[r2SCAN meta-GGA] La2Au4Zn2AlGa (C222) (remark: doubtful: two programs disagree under PBEsol): lattice constant a = 6.160 Å, lattice constant b = 11.15 Å
[GGA-PBEsol] aluminum niobate (AlNbO4) (P2/c), neutral Nb-on-Al antisite, 48-atom simulation cell: net spin moment of the cell = 2 μB, largest spin moment on one atom = 0.474 μB
[BLYP] Mg4Rh5Ge (P4/mmm), (110) face, 4.3 Å thick film: density of states within about 0.2 eV of the Fermi level = 1.311 states/eV per atom
[GGA-PBEsol] MgMnHfSe4 (Imma): calculated gap between filled and empty levels = 0.000 eV
[GGA-PBEsol] ZrTa2SiC4 (P3m1), Y substituting for Zr, 1 in 4: substitution energy = 0.7 eV
[GGA-PBEsol] Hf5RhSb2 (I4/mcm), (101) face, 4.9 Å thick film: density of states within about 0.2 eV of the Fermi level = 1.035 states/eV per atom
[HSE12] Nb6WPd (I4/mmm), (100) face, 9.2 Å thick film (remark: doubtful: it includes the strain energy of another functional's geometry): surface energy = 2.5 J/m²
[optB88-vdW] Ti6Ir7Al16 (Fm-3m), neutral Al-on-Ti antisite, 29-atom cell: density of states within about 0.4 eV of the Fermi level = 0.496 states/eV per atom
[HSE06 hybrid DFT] SnGe5Si8 (R3m), neutral Sn-on-Ge antisite (site 1 of 5), 42 atoms per supercell, pure elements as reference (remark: doubtful: it includes the strain energy of another functional's geometry): defect formation energy = 0.5 eV
[r²SCAN+SOC] Sc4BBrCl4 (C2/m), (010) face, 7.1 Å thick film: work function = 2.7 eV
[SOGGA] Nb4Pt (C2/m), (100) face, 13.2 Å thick film: calculated band gap = 0.0 eV
[PET-MAD-S 1.6 (machine-learned potential)] CsAuSe3 (C2/c), (001) surface, 10.6 Å film: surface energy = 0.1 J/m²
[WC] NbMo3Al2C2 (P3m1), neutral Al-on-Mo antisite (site 3 of 3), 32 atoms per supercell, pure elements as reference (remark: doubtful: it includes the strain energy of another functional's geometry): defect formation energy = 1.0 eV
[GGA-PBEsol] LaPdGe2 (Cmcm), (001) face, 8.8 Å thick film: work function = 3.9 eV
[r²SCAN+SOC] Rh3Pt5 (I4/mmm) (remark: doubtful: it includes the strain energy of another functional's geometry): energy of formation = 0.0 eV per atom
[HSE06 hybrid DFT] Al4P3As (P3m1), (11-20) face, 9.7 Å thick film: calculated smallest direct gap = 2.575 eV
[r²SCAN+SOC] BaSrZnAl (R3m), (11-20) face, 8.9 Å thick film: work function = 2.8 eV
[r2SCAN meta-GGA] Ti2Ge (P-62m): volume = 16 Å³ per atom
[DFT-LDA] Mn3CoAl4 (P4/mmm), Cd substitutional on Al (12-fold site), 1 in every 16 substituted (remark: doubtful: it includes the strain energy of another functional's geometry): substitution energy = 1.8 eV
[PBEsol+SOC] NbAu4, (0001) surface slab, ~12 Å thick ({111} of the parent cubic lattice), outermost Au replaced by Ni: work function = 4.9 eV
[r2SCAN meta-GGA] AgCd2AlTe4 (I-42m), Co substitutional on Al, 1 in every 4 substituted: net spin moment of the cell = 2 μB, largest spin moment on one atom = 2.209 μB
[r²SCAN+D3(BJ)-ATM] Pt5PdSe12 (C2/m), neutral interstitial Pt, 36 atoms per supercell, pure elements as reference: defect formation energy = 1.7 eV
[GGA-PBEsol] Mn3SnN (Pm-3m), S substitutional on N, 1 in every 7 substituted: substitution energy = 1.8 eV
[GGA-PBEsol] Pb5Se2Te3 (R-3m), (11-20) face, 4.5 Å thick film: ionization potential = 4.7 eV
[GGA-PBEsol] CeIr2Sn2 (P4/nmm), (100) surface, 4.4 Å film: mean distance to the nearest neighbour = 2.629 Å, distance between the film's outermost nuclei = 3.587 Å, shortest distance between two atoms = 2.569 Å
[vdW-DF] SnGe6Si (Amm2), neutral vacant Ge site (site 3 of 4), 32 atoms per supercell, pure elements as reference (remark: doubtful: it includes the strain energy of another functional's geometry): defect formation energy = 1.8 eV
[DD-PBE0] barium thiosilicate (Ba2SiS4) (Ama2), neutral vacant Ba site (11-fold site), 28-atom simulation cell: calculated widest gap near the Fermi level = 2.772 eV, calculated gap between filled and empty levels = 1.600 eV, net spin moment of the cell = 2 μB, largest spin moment on one atom = 0.396 μB
[HSE06 hybrid DFT] Ag2HgSnSe2Te2 (C2), Cu substitutional on Ag, 1 in every 8 substituted: substitution energy = -0.1 eV
[rev-vdW-DF2] In2Au2Sn (P-3m1), (0001) face, 12.8 Å thick film (remark: doubtful): work function = 4.2 eV
[GGA-PBEsol] Pt2CuIn4 (R-3m), (11-20) face, 6.4 Å thick film: density of states within about 0.2 eV of the Fermi level = 0.517 states/eV per atom
[rev-vdW-DF2] NbMo2SSe5, neutral S-on-Se antisite (site 2 of 5) in a sheet, 27-atom cell: work function = 5.6 eV
[HSE06 hybrid DFT] TaRh3 (R-3m): density of states within about 0.4 eV of the Fermi level = 0.373 states/eV per atom